First-principles data

- Rh6LaSe8 [R-3], neutral C interstitial defect (C_i), 30-atom cell: r2SCAN meta-GGA max. displacement of host atoms 1.112 angstrom
- ZnInGa [P4/nmm]: PET-MAD-S 1.6 (machine-learned potential) mean atomic volume 19.5 Å³/atom
- InAl2As3 [P1], neutral As vacancy (site 4 of 6), 24-atom cell: HSE06 hybrid DFT theoretical widest DOS gap near the Fermi level E_F 0.208 eV, theoretical electronic gap between occupied and empty levels 0.000 eV
- Cr4ZnCuS8 [I-4m2], neutral Cr-site vacancy (VCr), 28-atom cell, from the pure elements: DFT (PBEsol) ΔE_f 3.39 eV
- HfZr4C4N [I4/mmm], (110) surface, 7.0 Å film: HSEsol (remark: doubtful) electron work function 3.49 eV
- Hf2S3Te, sheet: GAM (remark: doubtful) EA 4.88 eV
- GaSc4GeC2 [P-6m2], (11-20) slab, 6.5 Å film: HSE06 hybrid DFT theoretical VBM–CBM gap 0.00 eV
- Ir4La2GeAs3 [P-4m2]: HSE06 hybrid DFT D(E) averaged from about 0.4 eV below to about 0.4 eV above E_F 0.365 states/eV per atom
- AgCuGeSe3 [Cc], (010) surface, 12.1 Å film: HISS theoretical VBM–CBM gap 1.25 eV
- KBr2 [C2/m]: vdW-DF-cx theoretical minimum direct energy gap 2.167 eV
- Cu3NiPt2 [C2/m], (110) slab, 10.1 Å film: r²SCAN+rVV10 γ_surf 2.60 J/m2
- ZrRb2Cl4Br2 [I4/m]: MACE-MPA-0 (machine-learned potential) mean atomic volume 35.0 Å³/atom